DFT results

formula & space group & system & theory & remark & result \\
\hline
a 5-atom Sb cluster on Ru(0001) & - & lowest form found, unreacted with the surface & RPBE & the same calculation in r2SCAN+rVV10 missed its lab check; a larger cell may hold a lower, longer shape & energy cost of splitting off one atom as an isolated adatom -0.11 eV \\
the gas-phase dissociative ionization e⁻ + PH2(NMe2) → PH2 + NMe2⁺ + 2 e⁻ & - & - & CCSD(T)//ωB97X-D3(BJ) & not checked against measurements; a ground state's spin is unsure; the ion is taken intact, though it has a lower isomer & thermodynamic threshold (T = 0 K) 11.74 eV \\
gas-phase dissociation Si(OH)(OEt) → Si(OH) + OEt & - & - & ωB97M-V//ωB97X-D3(BJ) & not checked against measurements; a structure keeps a stray imaginary mode & ΔE$_{diss}$(0 K) 4.81 eV \\
clean (110) facet of Mo & - & reaction iPrOH → OiPr* + H* (by O-H scission; iPrOH = isopropanol), 1.12 nm² surface unit cell, gas-phase pressure of 10 Pa & transition-state theory on r2SCAN+rVV10 & this method missed its lab check on sticking probabilities & log10 of the site-normalized net reaction rate in s⁻¹ at 150 °C, with competing channels neglected 4.5; log10 of the site-normalized net reaction rate in s⁻¹ at 250 °C, with competing channels neglected 4.5; log10 of the site-normalized net reaction rate in s⁻¹ at 350 °C, with competing channels neglected 4.4; log10 of the site-normalized net reaction rate in s⁻¹ at 450 °C, with competing channels neglected 4.4 \\
a-SiO$_2$ slab carrying 1.4 free OH per nm² of surface & - & etch step (*O)3SiF + HCl(g) → (*O)2SiClF + *OH (HCl breaking the Si-O back bond), central Si with r(Si–F) = 1.58 Å and r(Si–O) = 1.62, 1.64, 1.66 Å before reaction, scissile bond 1.66 Å, A$_{cell}$ = 1.45 nm² & transition-state theory on rev-vdW-DF2//r2SCAN+rVV10 & r2SCAN+rVV10 missed its lab check on barriers; one patch of a glass that a learned potential made; one site of one small amorphous model; the surface is metastable, as it has a lower form & base-10 logarithm of the reaction rate in s⁻¹ per unoccupied site, starting from the gaseous reactant at 1 Torr and 25 °C -8.3; base-10 logarithm of the reaction rate in s⁻¹ per unoccupied site, starting from the gaseous reactant at 1 Torr and 250 °C -3.8; base-10 logarithm of the reaction rate in s⁻¹ per unoccupied site, starting from the gaseous reactant at 1 Torr and 600 °C -1.3; log10 of the rate constant in s⁻¹ for passage from the adsorbed state through the TS at 25 °C -3.3; log10 of the rate constant in s⁻¹ for passage from the adsorbed state through the TS at 250 °C 3.0; log10 of the rate constant in s⁻¹ for passage from the adsorbed state through the TS at 600 °C 6.3 \\
InGaZnO4 & P2/m & Cr on Ga's site, Ga and Zn ordered in rows, charge +1, spin 1, about Cs symmetry, nucleus: O with 1 Cr at 1.75 Å and 2 Zn at 2.04 Å, 1.75 Å from the atom with the most spin & PBEsol on HSE06 geometries & - & ¹⁷O isotropic hyperfine coupling constant 1.49 MHz; ¹⁷O dipolar hyperfine coupling T (A∥ = a$_{iso}$ + 2T) -6.66 MHz; ¹⁷O quadrupole coupling constant 5.02 MHz; Voronoi atomic spin population ρ 0.024 electrons \\
7 at.% F-doped silica glass (SiOF) modeled as Si$_{36}$F$_8$O$_{68}$ & - & one NH3 molecule, transition state with closest guest–host pair H···F at 1.89 Å, in one cell's bottleneck centred 2.37 Å from the nearest atom of the glass without the guest & r2SCAN+rVV10 & the glass is a bond-switching model & total Bader charge of the molecule 0.04 e; internuclear distance of the longest bond in the molecule 1.017 angstrom; maximum displacement d$_{max}$ of any glass atom 0.49 angstrom; strain energy E$_{strain}$ of the host glass 0.25 eV \\
amorphous In-Ga-Zn oxide (In:Ga:Zn = 5:1:3) & - & O atom (bonded to 3 In at 2.06 to 2.13 Å), defect-free, quenched sample 2 & r2SCAN with semicore states & such values missed their lab check; a learned potential made the glass & ¹⁷O quadrupolar coupling constant C_Q 6.33 MHz \\
Si–N bond cleavage in Si(OH)$_3$-NHSi(CH$_3$)$_3$ (a cluster model of SiCN) by HF$_2$⁻ in aqueous solution & - & 3 additional explicit H₂O, etchant at 1 mol L⁻¹, associative reaction path & PBE0-D3(BJ)/SMD//B3LYP-D4 & this method missed its lab check; the change with temperature is unreliable; ωB97M-V's Si-N barriers are far below those from measured etch rates & log10 of the reaction rate per bond in 1/s from the Eyring equation at 80 °C with 1 M etchant 3.9 \\
Hf0.5Zr0.5O2/SiO2 on Si(001) & - & mean line of the regular Si atoms inside the Si in a stack & r2SCAN ΔSCF on HSE06 geometries & one small model of the interface & E$_B$(Si 2p) relative to E$_{VBM}$(Si), calibrated to one measured peak 99.28 eV \\
aqueous cleavage of the Si-Ge bond of Si(OSiH3)3-GeH3 (a cluster model of SiGe under its native oxide) by F⁻ & - & 3 additional explicit H₂O, etchant at 1 mol L⁻¹, associative reaction path & PBE0-D3(BJ)/SMD//B3LYP-D4 & this method missed its lab check; in ωB97M-V/SMD it lies below a neighboring minimum, so is no barrier from that side & Gibbs free energy of the first transition state (Si-F bond formation) relative to the separated reactants at 25 °C 49.1 kJ mol⁻¹ \\
SiO$_2$/4H-SiC(11$\bar{2}$0) & - & C atom (bonded to 4 Si at 1.88 to 1.89 Å; 6.8 Å into the 4H-SiC from the interface) in a stack & HSE06 ΔSCF & atoms' shifts narrowly missed their lab check; one small model of the interface & ΔE$_B$(C 1s) referenced to the average line position inside the 4H-SiC layer 0.01 eV \\
bare TiN(100) & - & reaction [C5H7O2]* + MoCp2H2 → H* + [C5H7O2]MoH(C5H5)2* (MoCp2H2 = bis(cyclopentadienyl)dihydridomolybdenum) at a full inhibitor layer of acetylacetone (enol) (bound by Hacac → C5H7O2* + ½ H2; 3.4 per nm²), less one molecule per cell,, 1.78 nm² cell & rev-vdW-DF2//r2SCAN+rVV10 & not checked against measurements; a spectator ligand has slipped on or left its metal & final-state energy with products adsorbed, relative to reactants at infinite separation 2.64 eV \\
YPtGe & Pnma & r2SCAN-optimized geometry with lattice parameters b < a < c & DFT-PBEsol & - & ⟨v$_F$⟩ 5.49 ×10⁵ m/s \\
substitutional defect I_S in an unsupported 1T-SnS$_2$ sheet one monolayer thick & - & - & DFT-HSE06 & such sites, shapes and spins missed their lab check & net magnetic moment from spin at q = -1 0.0 μB; shortest I–Sn interatomic distance at charge -1 3.06 angstrom; net atomic charge of I from Bader analysis, charge state -1 -0.43 e \\
Σ17 (410)[001] symmetric tilt grain boundary in L12 Al3Sc & - & - & r2SCAN + Landauer transport & this method missed its lab check on pure metals' clean boundaries & resistance-area product 1.89 fΩ m²; mean reflection coefficient for electrons 52.3 %; specific Landauer conductance (per unit area) 0.2762 ×10¹⁵ S/m² \\